Cmc21 BaMgF4(010) with a Fm-3m Ag(110) overlayer, coincidence cell 2
functional: r2SCAN+rVV10
remark: this method failed a lab check: work of separation
work of separation (WoS): 0.419 J/m2

I41/amd Sn(110) on Fm-3m ZrN(100)
functional: r2SCAN+rVV10
work of separation (WoS): 1.40 J/m2
d_min (film–substrate): 2.73 angstrom
contact potential difference V_CPD: 2.37 eV